Simulation summary

Ga₂AlPAs₂ in Imm2, no. 44; PET-OMat-S (machine-learned potential); minimum optical phonon frequency ω_min at the Γ point (imaginary modes negative) 70.96 cm⁻¹